Simulation summary

| Compound | Symmetry | System | Method | Result |
|---|---|---|---|---|
| Pt7Al | Fm-3m | Ge substituting for Al, 1 in 4 | BEEF-vdW | substitution energy 1.37 eV |
| tetragonal Cs₂CuAuBr₆ | I4/mmm | (100)-oriented surface, 3.8 Å film | PBEsol | ionization energy 5.19 eV |
| Co3Pt4Cu | P4/mmm | - | r2SCAN | net spin moment 0.95 Bohr magnetons per atom |
| Ag2CuPS4 | Aem2 | - | PBEsol | enthalpy of formation -0.23 eV per atom |
| GdCuO2 | - | (11-20) film, about 7 Å thick (on the ordered crystal's own axes), with Co for the outermost Gd | r2SCAN | largest local magnetic moment (spin contribution) 6.925 μB |
| CeSi2 | I41/amd | (110) surface, 7.1 Å film | PBEsol | surface energy σ 1.17 J m-2 |
| wolframite-type ScTaO₄ | P2/c | rhenium substituting for scandium (Re_Sc), 1 in 4 | r2SCAN | unit-cell parameter a 4.796 Å; b 5.716 Å; length of lattice vector c 5.127 Å; average distance from the dopant site to its 6 nearest neighbors 2.073 Å; volume change per atom -0.122 % |
| MgCd6ZnSe8 | I-4m2 | - | HSE06 | theoretical width of the largest electronic gap close to EF 1.781 eV; theoretical E_gap (HOMO-LUMO) 1.781 eV |